HZO in No. 7, Ta<sub>Hf</sub>-Al<sub>Zr</sub> complex, polar orthorhombic phase, Hf and Zr in alternate (001) planes, charge -1, spin 1/2, about C1 symmetry, nucleus: Ta with 7 O at 2.01 to 2.29 Å, part of the defect and with the most spin by DD-PBE0 on HSE06 geometries => net spin on the atom (in its Voronoi cell) 0.670 electrons
a-SiO<sub>2</sub> with OH coverage of 4.1 nm⁻², surface O atom (bonded to H and Si, and to Mg of the adsorbate; 0.4 Å below the adsorbate-free surface's top heavy atom; one of 2 alike) beside intact adsorbed MgCp2, coverage 0.69 per nm² by HSE06 ΔSCF on r²SCAN+rVV10 geometries (remark: its lab check passed, but had no case like this; one small patch, and a learned potential made the glass; the surface is metastable, as it has a lower form; partly dissociated, with a bond stretched by over 18%) => core-level O 1s binding energy (from the vacuum level of the adsorbate-free surface, calibrated to one measured line) 538.35 eV, core-level O 1s binding-energy shift (relative to the substrate's own line) 0.18 eV
one Ar atom on free-standing monolayer 1H-MoS<sub>2</sub> with two S vacancies, one in each face and as close as they can be by transition-state theory on rev-vdW-DF2 on r²SCAN+rVV10 geometries (remark: not checked against measurements; bonds of the sheet break open; new bonds form within the sheet; rough, by a factor of ten or more; no tunnelling) => log10 of the rate of crossing the barrier through the sheet in s⁻¹ (per opening, from the gas at 1 bar, 25 °C) -98.6, log10 of the rate of crossing the barrier through the sheet in s⁻¹ (per opening, from the gas at 1 bar, 400 °C) -40.4
the reaction Rh(hfac)(CO)2* → Rh(CF3C(O)CC(CF3)O)(CO)2* + H* on Rh(211) precovered with 1.1 hfac per nm², 1.78 nm² cell, hfac: hexafluoroacetylacetonate by rev-vdW-DF2 (remark: this method missed its lab check on clean surfaces' barriers; a lower path, on which other bonds change too, may exist; it binds differently on the clean surface) => energy of the transition state less that on the clean surface, both relative to the gas 1.03 eV
ferroelectric orthorhombic hafnium oxide, H<sub>i</sub>-La<sub>Hf</sub> complex, charge 0, C1 symmetry by RPBE at r²SCAN's lattice => bond length H-O (at the defect) 0.979 Å, distance H···O (to the nearest acceptor that the defect's H faces) 1.894 Å
rupture of the silicon–carbon bond of the low-k organosilicate model compound Si(OSiH<sub>3</sub>)<sub>2</sub>(OH)-CH<sub>3</sub> by H<sub>3</sub>PO<sub>4</sub> in an aqueous medium, 3 further explicit waters, etchant at 1 mol/L, a second alternative to the lowest path found, dissociative path by ωB97M-V/SMD//B3LYP-D4 (remark: this method missed its lab check; rough, as a constrained structure stands in for a saddle) => Gibbs energy barrier at 25 °C (largest rise from the reactants or any minimum reached first) 195.5 kJ/mol
Si2N2O on Si(001), Si atom (bonded to 4 N at 1.70 to 1.84 Å; 1.9 Å from the defect's centre; 3.6 Å into the amorphous Si2N2O from the other interface) at an N vacancy (charge +1; 4.6 Å into the amorphous Si2N2O from the interface) in a stack by PBEsol ΔSCF on HSE06 geometries (remark: atoms' shifts narrowly missed their lab check; one small model of the interface; the frozen core made Si's shifts 12% too large in test molecules; includes this model's interface dipole) => core-level Si 2p binding-energy shift (relative to the mean line inside the Si without the defect) 3.04 eV, initial-state part of the Si 2p shift (relative to the mean line inside the Si without the defect) 1.83 eV, final-state (screening) part of the Si 2p shift (relative to the mean line inside the Si without the defect) 1.21 eV
substrate-free cubic CeO<sub>2</sub> film (Fm-3m fluorite phase, (111) orientation, 5 cation layers), with 2 × (O added as a peroxide) on each face per 51 Å² cell by r²SCAN+rVV10 (remark: not checked against measurements) => change from the bulk in the spacing between cation layers 1 and 2 (counted from the surface, mean of both faces) 0.0 %, change from the bulk in the spacing between cation layers 2 and 3 (counted from the surface, mean of both faces) 0.1 %
zincite (ZnO), K substituting for Zn, charge 0, spin 1/2, about Cs symmetry, nucleus: Zn with 4 O at 1.96 to 1.99 Å, 3.34 Å from the atom with the most spin, mean of 2 alike by HSE (remark: the sign means little, as η is near 1) => quadrupole coupling eQVzz/h of ⁶⁷Zn 4.40 MHz, field-gradient asymmetry η 0.98
rearranged form of amorphous Al2O3 with F, one impact of a neutral 25 eV H atom, incident along the normal, aimed at a point 0.1 Å from the highest Al atom, on a line that passes 0.84 Å from F 1.3 Å above the top and 0.10 Å from Al at the top, slab at 0 K, depths below the host's highest atom, negative above it by r²SCAN molecular dynamics (remark: one trajectory, not a mean; a learned potential made the glass) => distance from the projectile to its nearest atom (at 0.1 fs) 2.84 Å, distance from the projectile to its nearest atom (at 1 fs) 2.24 Å, distance from the projectile to its nearest atom (at 2 fs) 1.68 Å, distance from the projectile to its nearest atom (at 2.9 fs) 1.18 Å, distance from the projectile to its nearest atom (at 3.8 fs) 0.89 Å, distance from the projectile to its nearest atom (at 4.9 fs) 0.91 Å
low-density a-InGaZnO<sub>4</sub> model with ρ = 4.75 g·cm⁻³, In atom (neighbours O at 2.06, 2.09, 2.18, 2.20 and 2.23 Å; nearest metal Zn at 2.95 Å; 6.76 Å from the defect) at an O vacancy with one H 3.1 Å away (charge 0; as H on metal; the missing O was bonded to 1 In, 1 Ga and 1 Zn; the metals nearest to the vacant site are In at 1.7 Å, Zn at 2.2 Å, Zn at 3.2 Å, In at 3.4 Å and Ga at 3.4 Å) by HSE06 on r²SCAN geometries (remark: not checked against measurements; a learned potential made the glass; this method's Ga and In couplings were 30 to 70% too small in two measured radicals; the isotropic part lacks core polarization; this form is never the stable one in HSE06) => isotropic ¹¹⁵In hyperfine coupling 20.6 MHz, principal ¹¹⁵In hyperfine value (smallest in size) 20.4 MHz, principal ¹¹⁵In hyperfine value (middle in size) 20.5 MHz, principal ¹¹⁵In hyperfine value (largest in size) 20.9 MHz
monolayer α-In<sub>2</sub>Se<sub>3</sub>-type GaInS<sub>3</sub> whose planes run S, Ga, S, In, S from the bottom, relaxed from a polar start, fourfold metal below and sixfold above by GGA-PBEsol (remark: not checked against measurements) => lattice constant 3.740 Å, thickness between its outer atomic planes 6.09 Å, height of the middle anion above the metals' mean 0.275 Å, out-of-plane 2D polarization (positive upward) -14.02 pC/m, electrostatic potential step (vacuum above minus below) -1.584 V
Si3Ge (P-4m2) with O on 6.25% of the Ge sites (7.5×10²⁰ cm⁻³), ordered alloy, periodic array of neutral dopants, at the undoped r2SCAN lattice, site symmetry mm2, no spin-orbit coupling by TASK on r²SCAN geometries (remark: not checked against measurements; the valence band edge is ill-defined) => shift on doping of the lowest level into which the valence band edge splits -0.212 eV, spectral weight of the lowest level into which the valence band edge splits 71 %, shift on doping of the second-lowest level into which the valence band edge splits 0.738 eV, spectral weight of the second-lowest level into which the valence band edge splits 20 %
Ge(110) with a monolayer of F (one on each outermost Ge atom), etch step (*Ge)(*GeF)GeF2 + HF(g) → (*Ge)GeF3 + *GeHF (HF breaking the Ge-Ge chain bond; once the site has reacted with 1 F2), 1.36 nm² cell by RPBE//r²SCAN+rVV10 (remark: r2SCAN+rVV10 missed its lab check on barriers) => activation barrier (from the adsorbed state) 1.46 eV, transition-state energy (relative to the separated reactants) 1.39 eV, reverse barrier 0.97 eV
beta-Ga2O3 in C2/m, Ca on Ga's site next to Ge on Ga's site, charge +1, spin 1/2, on the Ga site with 4 O at a mean 1.84 Å and the Ga site with 6 O at a mean 2.00 Å, about C1 symmetry, nucleus: Ga with 6 O at 1.93 to 2.07 Å, 2.07 Å from the atom with the most spin by r²SCAN on HSE06 geometries => quadrupole coupling eQVzz/h of ⁶⁹Ga 12.5 MHz, net spin on the atom (in its Voronoi cell) -0.006 electrons
amorphous 1:2:1 indium-gallium-zinc oxide, In atom (bonded to 6 O; 3.96 Å from the defect) at interstitial H (charge +1; as a hydroxyl; nearest metals Ga at 2.5 Å, Zn at 2.5 Å, Zn at 2.6 Å, In at 2.8 Å and Ga at 3.0 Å) by r²SCAN (remark: not checked against measurements; a learned potential made the glass; without the cell's charged background, about 0.2 eV higher per unit of positive charge; with the core hole its sign may differ) => initial-state In 1s binding-energy shift (relative to its element's mean in the defect-free film) 0.11 eV, initial-state In 1s binding-energy shift (relative to the same atom without the defect) 0.03 eV